DFT results

According to DFT-PBEsol, hexagonal Y$_3$Ir$_2$AgIn$_3$ (P$\bar{6}$2m) (under 8 GPa) has a volume per atom of 20 Å^3/atom.
According to DFT-r2SCAN, tetragonal RuCo$_2$NiAl$_4$ (P4/mmm) (under biaxial strain of +1.2% in the (100) plane) has a density of electronic states g(E) within roughly 0.2 eV on either side of the Fermi level of 0.292 states/eV per atom, a spin polarization near the Fermi level of 15.93 % and a maximum atom-resolved spin moment of 0.669 μB.
According to DFT (LDA), orthorhombic Co$_2$NiCuAl$_4$ (Pmm2) (remark: doubtful: it includes the strain energy of another functional's geometry) has a formation enthalpy of -0.6 eV atom⁻¹.
At the DFT-PBEsol level, trigonal Ga$_3$TiSn$_2$N$_2$ (P3m1) (with the lattice vectors of Sc$_3$TiSn$_2$N$_2$) shows a density of electronic states g(E) within roughly 0.2 eV on either side of the Fermi level of 0.335 states/eV per atom.
According to DFT-r2SCAN, tetragonal CsRbH$_2$Cl$_4$ (I422) (under 1 GPa) has a calculated band gap E$_g$ of 6.3 eV.
According to PET-OMat-S (machine-learned potential), monoclinic ZrTiW$_2$C$_3$ (Cm) has a formation enthalpy of -0.5 eV atom⁻¹.
According to TM, trigonal Sb$_4$TeSe$_3$Cl$_4$ (P3m1) has a hole effective mass (harmonic mean over directions) of 1.035 m_0.
At the DFT-HSE06 level, Ta4CoNi (Cccm) (remark: doubtful: it includes the strain energy of another functional's geometry) shows a formation enthalpy of -0.1 eV atom⁻¹.